formula & symmetry & case & theory & remark & density of states within about 0.4 eV of the Fermi level [states/eV per atom] \\
\hline
RuZnSn4 & I4/mcm, tetragonal & Mn-for-Ru substitution (Mn_Ru), 1/4 substitution & HISS & doubtful: the k-mesh, or the interpolation on it, may be too coarse & 0.119 \\